Q: What does r2SCAN give for Na2CeMgTe4 in P2/m?
A: The band gap Eg neglecting spin-orbit coupling (r2SCAN) is 0.66 eV.

Q: What does r2SCAN give for LaBiCu2O2S2 in No. 99?
A: The band gap Eg neglecting spin-orbit coupling (r2SCAN) is 0.78 eV.

Q: What does r2SCAN give for C2H8B2F6LiNO in Cmcm?
A: The band gap Eg neglecting spin-orbit coupling (r2SCAN) is 7.92 eV.

Task: estimate the r2SCAN result for CsNbO(SO4)2 in No. 62.
Answer: band gap Eg neglecting spin-orbit coupling (r2SCAN) 3.40 eV